With DFT-r2SCAN, we obtain for an Al-for-Zn substitution in LiNbO3-type ZnGeO3 (1 in 8) a substitution energy of -2.3 eV.
Calculations on a Ta-for-Nb substitution (site 3 of 3) in PtRu6Nb5 in C2/m, #12 (1 in 10) with vdW-DF-C09 (remark: doubtful: it includes the strain energy of another functional's geometry) yield a substitution energy of -0.3 eV.